Simulation summary

Task: estimate the r2SCAN with HSE06's shift result for a-Se₅₉Ge₁₆Te₁₆Sb₉ (remark: a learned potential made the glass).
Answer: refractive index at 1550 nm 2.933

Task: estimate the r2SCAN with HSE06's shift result for amorphous As30Se50Te20 (remark: a learned potential made the glass).
Answer: refractive index at 1550 nm 3.278

Task: estimate the r2SCAN with HSE06's shift result for a-Sb₅₀Si₂₀Te₃₀ (remark: a learned potential made the glass).
Answer: refractive index at 1550 nm 5.245

Task: estimate the r2SCAN with HSE06's shift result for a-Ge₁₀Se₈₀Te₁₀ (remark: a learned potential made the glass).
Answer: refractive index at 1550 nm 2.789